formula & space group & system & theory & remark & highest phonon wavenumber at q = 0 (without LO–TO splitting) [cm-1] \\
\hline
tetragonal CHN & I4mm, #107 & under 1 GPa & HSE06+D3 & without LO-TO splitting & 3202 \\
hexagonal La3RuGa2Zn3 & P-62m, #189 & - & PBEsol & without LO-TO splitting & 171 \\